Computed values

PBEsol gives WIr4Al3 [P4/mmm] an average volume per atom of 14 Å³ per atom. HSE06 gives IrSr2H5 [I4mm] an average volume per atom of 14 Å³ per atom. r2SCAN gives MgTi4InN2 [P-6m2] an average volume per atom of 14 Å³ per atom. HSE06 predicts that AgPdCa [Imma] has an average volume per atom of 21 Å³ per atom. r2SCAN predicts that Y2ZnIn [P4/mmm] has an average volume per atom of 25 Å³ per atom. HSE06 predicts that Au3Ru [Pm-3m] has an average volume per atom of 16 Å³ per atom. HSE06+D3(BJ) gives SnW2S3Se3 [Cm] an average volume per atom of 20 Å³ per atom. rVV10 predicts that GeSe2 [P63mc] (-1.5% biaxial strain in the (0001) plane) has an average volume per atom of 23 Å³ per atom.